monoclinic Al5 As2 In1 P4 in Cm, No. 8 / PBE+D3(BJ)+SOC (remark: doubtful: it includes the strain energy of another functional's geometry) / mixing enthalpy with respect to Cm In₃P₂As and Cm Al₃P₂As: 14.02 meV atom⁻¹
AlIn2P2As in Cm / PBE+D3(BJ) (remark: doubtful: it includes the strain energy of another functional's geometry) / mixing enthalpy with respect to Cm In₃P₂As and Cm Al₃P₂As: 15.10 meV atom⁻¹